First-principles data

PBEsol+SOC predicts that hexagonal close-packed yttrium (+0.75% biaxial strain in the (11-20) plane) has a calculated band gap Eg of 0.00 eV. When unstrained Y (α, P63/mmc) is measured, the band gap is 0 eV (a metal, no gap).

GLLB-SC gives delafossite CuAlO2 [R-3m] (+0.5% biaxial strain in the (0001) plane) a calculated band gap Eg of 3.40 eV.

rSCAN predicts that hexagonal argentous oxide [P-3m1, No. 164] (on the lattice of Ag2F) has a calculated band gap Eg of 0.00 eV. As measured, unstrained Ag2O (Pn-3m) has a band gap of 1.4 eV.

HSE06 gives Cd2STe [P-4m2] a calculated band gap Eg of 1.39 eV.